Simulation summary

transition-state theory on optB88-vdW//r²SCAN+rVV10 run on amorphous SiO2 with 4.1 OH per nm², reaction O-H* + SiH(NMe2)3 → O-SiH(NMe2)2* + HNMe2 (SiH(NMe2)3 = tris(dimethylamino)silane), 1.45 nm² cell, gas at 10 Pa (remark: r2SCAN+rVV10 missed its lab check on sticking probabilities; one patch of a glass that a learned potential made; the slab has a lower form) finished: log10 of the net turnover frequency in s⁻¹ at 150 °C, neglecting competing reactions = 3.4, log10 of the net turnover frequency in s⁻¹ at 250 °C, neglecting competing reactions = 3.1, log10 of the net turnover frequency in s⁻¹ at 350 °C, neglecting competing reactions = 2.1, log10 of the net turnover frequency in s⁻¹ at 450 °C, neglecting competing reactions = 1.3